Simulation summary

r²SCAN on HSE06 geometries run on GaN, iridium at the gallium position, charge +1, spin 1/2, about Cs symmetry, nucleus: Ga with 4 N at 1.94 to 1.99 Å, 3.25 Å from the atom with the most spin, mean of 2 alike finished: e²qQ/h for ⁶⁹Ga = 12.1 MHz, local spin population from Voronoi analysis = 0.009 electrons